DFT results

Formula & Symmetry & Case & Method & Remark & Result \\
\hline
amorphous InGaZnO$_4$ (a-InGaZnO$_4$) & - & Zn atom (neighbours O at 1.95, 1.98, 2.07 and 2.11 Å; H at 1.69 Å; nearest metal Zn at 2.72 Å; 1.69 Å from the defect) at interstitial H (charge 0; as H on metal; nearest metals Zn at 1.7 Å, Ga at 2.2 Å, Zn at 2.8 Å, Ga at 2.8 Å and Ga at 3.0 Å) & LAK on r2SCAN geometries & a learned potential made the glass; the isotropic part lacks core polarization; this form is never the stable one in HSE06 & isotropic ⁶⁷Zn hyperfine coupling -65.7 MHz; principal ⁶⁷Zn hyperfine value (smallest in size) -49.6 MHz; principal ⁶⁷Zn hyperfine value (middle in size) -61.3 MHz; principal ⁶⁷Zn hyperfine value (largest in size) -86.1 MHz \\
gas-phase reaction Ga(acac)3 + HF → GaF(acac)2 + Hacac & - & acac: acetylacetonato & PBE0-D3(BJ) & - & magnitude of the transition state's imaginary frequency 216 cm-1; F-H distance in the transition state (breaking bond) 1.075 Å; Ga-O distance in the transition state (breaking bond) 2.045 Å; O-H distance in the transition state (forming bond) 1.279 Å; Ga-F distance in the transition state (forming bond) 2.169 Å \\
alpha-quartz SiO$_2$ & P3$_2$21, trigonal & C–C defect pair (C$_{Si}$–C$_{O}$), charge +1, spin 1/2, about C1 symmetry, nucleus: O with 1 C at 1.28 Å and 1 Si at 1.71 Å, 2.41 Å from the atom with the most spin & HSE06 & - & principal ¹⁷O hyperfine value (smallest in size) 1.24 MHz; principal ¹⁷O hyperfine value (middle in size) 3.00 MHz; principal ¹⁷O hyperfine value (largest in size) -26.3 MHz; core-polarization part of the isotropic ¹⁷O hyperfine coupling 6.87 MHz \\
a free-standing (111) film of 8 cation layers cut from monoclinic (P21/c) Hf0.5Zr0.5O2 & - & Hf and Zr in alternate planes, with 4 × (O replaced by 2 F) on each face per 49 Å² cell & r2SCAN+rVV10 & not checked against measurements & surface stress along the cell's 7.29 Å edge (positive if tensile) -0.12 N/m; surface stress perpendicular to the cell's 7.29 Å edge (positive if tensile) 1.73 N/m; magnitude of the shear surface stress along the cell's 7.29 Å edge 0.87 N/m \\
Be-doped rock-salt MgO (1 Be replacing Mg in 16 formula units) & - & (001) film clamped to the lattice of VN, space group Cm, pseudocubic axes a ≤ b, single domain at 0 K and fixed strain & LDA & the same calculation in r2SCAN+rVV10 missed its lab check; r2SCAN+rVV10 misses the rise in permittivity seen in real (Be,Mg)O films & mean static permittivity 11.3; static permittivity normal to the film 12.7; static permittivity along a 10.5; static permittivity along b 10.5; static permittivity along c 12.7 \\
bare Co(0001) vs. a-SiO$_2$ (4.1 OH/nm²) & - & initial uptake of bis(cyclopentadienyl)cobalt after the inhibitor aniline (100 Pa; a layer with a one-molecule gap in each cell wherever it stays), precursor partial pressure 10 Pa & transition-state theory on rev-vdW-DF2//r2SCAN+rVV10 (no better than guessing on published processes) & this method missed its lab check on sticking probabilities; first steps on ideal surfaces, not a film's selectivity; one patch of a glass that a learned potential made; the slab has a lower form; this approach missed its lab check on selectivity; uptake on Co(0001) is rough & log10 of the uptake rate on Co(0001) over that on SiO2 (150 °C) 11.5; log10 of the uptake rate on Co(0001) over that on SiO2 (250 °C) 9.1; log10 of the uptake rate on Co(0001) over that on SiO2 (350 °C) 7.5 \\
Sc-substituted polar orthorhombic Hf$_{0.5}$Zr$_{0.5}$O$_2$ with Sc on 6.25% of cation sites and 1.56% of the O sites vacant to compensate it & - & (001) film, 0% biaxial strain, Hf$_{15}$Zr$_{15}$Sc$_2$O$_{63}$ SQS cell, homogeneous polarization switching with polar and spacer layers interchanged & r2SCAN+rVV10 & not checked against measurements & switching barrier 54.1 meV per formula unit; energy of the reversed state relative to the start, with the dopants left in place 12.6 meV per formula unit; spontaneous polarization (half the charge switched along c) 49.8 μC/cm² \\
pre-reaction complex of the gas-phase ligand exchange Al(CH$_3$)$_2$Cl + AlH$_3$ → AlH(CH$_3$)$_2$ + AlH$_2$Cl & - & total electron spin 0 & PBE0-D3(BJ)//ωB97X-D3(BJ) & not checked against measurements & enthalpy at 298 K relative to the separated reactants -116.1 kJ/mol \\